According to rev-vdW-DF2, CCC adsorbed on Al/Sc-terminated Al3Sc(111) has a shortest bond from adsorbate C to surface Al of 2.04 Å, a shortest bond from adsorbate C to surface Sc of 2.20 Å and a C-C bond length within the adsorbate of 1.33 Å.
At the rev-vdW-DF2 level, ring fragment cyclo[CH<sub>2</sub>CHCHCHCHCH] adsorbed on the Al-terminated RuAl(100) facet shows a shortest bond from adsorbate C to surface Al of 2.05 Å and a longest C-C bond length within the adsorbate of 1.54 Å.